First-principles data

With r²SCAN, we obtain for Y3MgN (space group Pm-3m) an average volume per atom of 23.2 Å³ per atom.

Calculations on intermetallic Sr2Ag5Ga2 (space group P4/mmm) with r²SCAN yield an abs. cross section per particle volume (small sphere in water, 400–700 nm) of 23 μm²/μm³ and an abs. cross section per particle volume (small sphere in water, 700–1350 nm) of 6.1 μm²/μm³.